## Pb$_4$SSe$_3$ (space group R$\bar{3}$m)
DFT (LDA) results
remark: doubtful: it includes the strain energy of another functional's geometry
formation energy from the elements: -0.53 eV atom⁻¹

## Ta$_3$W$_2$Mo$_3$ (space group Imm2)
PET-OMat-S (machine-learned potential) results
formation energy from the elements: -0.09 eV atom⁻¹

## Ti5Fe (space group C2/m)
DFT (r2SCAN) results
remark: doubtful: it includes the strain energy of another functional's geometry
formation energy from the elements: -0.02 eV atom⁻¹

## Au$_7$Ag$_2$In$_2$ (space group C2/m)
DFT (PBEsol) results
formation energy from the elements: -0.06 eV atom⁻¹

## CrPt$_2$ (space group Cm)
DFT (r2SCAN) results
remark: doubtful
formation energy from the elements: -0.12 eV atom⁻¹

## C$_6$H$_6$Se$_6$ (space group P2$_1$/c)
r²SCAN+D3(BJ) results
formation energy from the elements: 0.18 eV atom⁻¹

## W$_2$AlInSe$_8$ (space group Cm)
DFT (r2SCAN) results
formation energy from the elements: -0.45 eV atom⁻¹

## LuAg$_2$ (space group P6/mmm)
DFT (r2SCAN) results
formation energy from the elements: -0.21 eV atom⁻¹